crystal & space group & method & gap slope with pressure [meV/GPa] & computed gap slope with log volume [eV] & computed least direct gap slope with log volume [eV] & hydrostatic bulk modulus [GPa] & measured \\
\hline
δ-Y$_{2}$Si$_{2}$O$_{7}$ & Pnma & r2SCAN & 36.5 & -4.33 & -4.32 & 119 & Y2Si2O7 (γ, P21/c): bulk modulus = 112 GPa (ceramic) \\
ZrSnTe4 & Cmc21 & r²SCAN+rVV10 & -81.6 & 1.88 & 2.59 & 23.1 & - \\